Computed values

Within vdW-DF2, V4Al in Fmmm (on the lattice of Nb4Al) is found to have a DOS within ~0.2 eV of E_F of 1.782 states/eV per atom.
Hg₂Pb₂Te₅Zn in I4̄m2, tetragonal was studied in DFT-PBEsol (remark: doubtful), where its mean electronic dielectric constant ε_∞ equals 12.94 and its directionally averaged long-wavelength refractive index equals 3.597.
Within DFT-r2SCAN, PdGeSi in P4/nmm is found to have an E_f of -0.08 eV per atom.
Within DFT (LDA), BiAlCl6 in R-3 is found to have a calculated lowest direct bandgap of 3.382 eV.
As₂KMg₄P in P4/mmm, tetragonal was studied in OFR2, where its V/N equals 24.0 A^3/atom.
Within r2SCAN-L, CdPb₃Se₄ in P4/mmm, tetragonal is found to have an E_f of -0.64 eV per atom.
Within DFT-r2SCAN, Hg₂P₄Sr₃ in C2/m, monoclinic (under biaxial strain of +1% in the (010) plane) is found to have an E_strain of 1.452 meV atom⁻¹ and an average of the two in-plane principal stresses (tension taken as positive) of 0.990 GPa.
MoNb₂O₈ in Cmm2, orthorhombic was studied in PET-OMAD-S (machine-learned potential) (remark: without LO-TO splitting), where its top zone-centre optical mode equals 920 1/cm.
Within PET-OMAD-S (machine-learned potential), Ge₂HfTaW₂ in P4mm, tetragonal (remark: doubtful: the cell is unstable against strain in DFT) is found to have a single-crystal elastic constant C11 of 220.9 GPa, a single-crystal elastic constant C12 of 246.9 GPa, a single-crystal elastic constant C13 of 113.2 GPa, a single-crystal elastic constant C33 of 400.2 GPa and a single-crystal elastic constant C44 of 49.67 GPa.
NdSb2O4Cl in P4/mmm was studied in DFT-PBEsol, where its bulk modulus B equals 85 GPa.
Al₉Mn₂Sr in P6/mmm, hexagonal was studied in DFT (LDA), where its net magnetization equals 0.20 μ_B/atom.
Within DFT (LDA), MoTiV₂ in Fm3̄m, cubic is found to have a bulk modulus B of 204 GPa.
Within HISS, CeCuHf2N4 in Cmcm is found to have a net magnetization of 0.12 μ_B/atom.
Within BEEF-vdW, Nb3V in Cmcm (-3% uniaxial strain along [001], other dimensions held) is found to have a DOS within ~0.2 eV of E_F of 1.541 states/eV per atom, an E_strain of 13.20 meV atom⁻¹ and an applied uniaxial stress (σ > 0 for tension) of -7.911 GPa.
SrBiFeNbO6 in R3 (-0.75% biaxial strain in the (0001) plane) was studied in rSCAN, where its largest atomic spin magnetic moment equals 3.636 μ_B.
Within DFT-PBEsol, AsInNa in C2/m, monoclinic is found to have a D_calc of 4.428 g cm⁻³, a ⟨d_NN⟩ of 2.789 Å, a unit-cell parameter a of 10.35 Å, a unit-cell parameter b of 4.214 Å, a c-axis length of 7.452 Å and a conventional unit-cell parameter β of 101.1 degrees.
Within CAM-B3LYP, Ge₄MnS₅ in I4, tetragonal (ferromagnetic) is found to have a largest atomic spin magnetic moment of 4.511 μ_B.
PRe₃ in I4̄, tetragonal was studied in DFT-PBEsol, where its V/N equals 13.7 A^3/atom.
AlLaPd in Pnma, orthorhombic was studied in PET-OMat-S (machine-learned potential), where its V/N equals 22.2 A^3/atom.
Within rSCAN, Be₄Cd₂Se₃Te₃ in P3m1, trigonal is found to have a direction-averaged hole mass m_h (harmonic mean) of 0.404 m_0.
MnS₄Zr₂ in Fd3̄m, cubic (ferromagnetic) was studied in DFT-r2SCAN (remark: doubtful: it includes the strain energy of another functional's geometry), where its E_f equals -1.61 eV per atom.
CaMg₂Ru in Cmcm, orthorhombic was studied in vdW-DF2, where its DOS within ~0.2 eV of E_F equals 0.539 states/eV per atom.
Within PBEsol+DMFT, Al₂Co₃NiPtTi₃ in Cm, monoclinic (-1.2% [010] uniaxial strain) is found to have a maximum dynamically screened moment of a d shell in the paramagnetic state of 0.599 μ_B, a largest instantaneous d-shell moment m_inst of 1.603 μ_B and a m*/m_band of 1.610.
CrIr₃ in Pm3̄m, cubic was studied in LAK, where its V/N equals 14.2 A^3/atom.
Ag₂MgO₄Si in I4̄, tetragonal (at 4 GPa) was studied in DFT-r2SCAN, where its effective mass of electrons equals 0.39 m_0.
Pd2Cu7Sn3 in Imm2 (on the lattice of Ni2Cu7Sn3) was studied in HISS, where its DOS within ~0.4 eV of E_F equals 0.226 states/eV per atom.
C₂F₂O₄Xe in C2/m, monoclinic (at 0.5 GPa) was studied in PET-OMat-S+D3(BJ) (machine-learned potential), where its V/N equals 17.7 A^3/atom.
Mn₂MoNiO₆ in R3, rhombohedral (at 8 GPa) was studied in SevenNet-l3i5 (machine-learned potential), where its V/N equals 10.7 A^3/atom.
Within DFT-PBEsol, Cu₂Nb₂S₅Se in Cm, monoclinic is found to have a DOS within ~0.2 eV of E_F of 0.075 states/eV per atom.
Within OFR2, C8H8N2O2 in C2/c (at 4.5 GPa) is found to have an effective mass of electrons of 1.50 m_0.
nickel selenite in Pnma, orthorhombic (under biaxial strain of -1.5% in the (001) plane) was studied in DFT-PBEsol (remark: not the ground state; doubtful), where its direction-averaged hole mass m_h (harmonic mean) equals 1.809 m_0.
F₇PSn in P1̄, triclinic was studied in DFT-HSE06, where its calculated band gap equals 6.30 eV.